Computed values

## Mg<sub>2</sub>PdGa<sub>8</sub> in No. 123, neutral Ga interstitial, 33-atom simulation cell
mBEEF results
DOS near E<sub>F</sub> (about ±0.4 eV): 0.344 states/eV per atom

## Sc<sub>3</sub>RuAg<sub>2</sub> in No. 123, neutral Sc vacancy (14-fold site), 24-atom simulation cell
WC results
DOS near E<sub>F</sub> (about ±0.4 eV): 0.643 states/eV per atom

## TiPt2S2Se4 in P-3m1, neutral Ti vacancy, 36-atom cell
BEEF-vdW results
remark: doubtful: it relaxed to a cell whose proportions differ from the given one's by over 8%
DOS near E<sub>F</sub> (about ±0.4 eV): 0.404 states/eV per atom

## Ti6InSb2 in P-62m
DFT-PBEsol results
DOS near E<sub>F</sub> (about ±0.4 eV): 0.807 states/eV per atom

## CrRu<sub>3</sub> in No. 187
DFT-HSE06 results
DOS near E<sub>F</sub> (about ±0.4 eV): 0.763 states/eV per atom

## Sn2Si9C in P3m1
DFT-r2SCAN results
DOS near E<sub>F</sub> (about ±0.4 eV): 0.152 states/eV per atom

## V<sub>9</sub>W<sub>4</sub> in No. 166, neutral W vacancy (15-fold site), 52-atom simulation cell
DFT-PBEsol results
DOS near E<sub>F</sub> (about ±0.4 eV): 0.956 states/eV per atom

## Sr<sub>2</sub>NiCu<sub>3</sub>Si<sub>2</sub> in No. 156, neutral interstitial B atom, 32-atom simulation cell
HSE12 results
DOS near E<sub>F</sub> (about ±0.4 eV): 0.241 states/eV per atom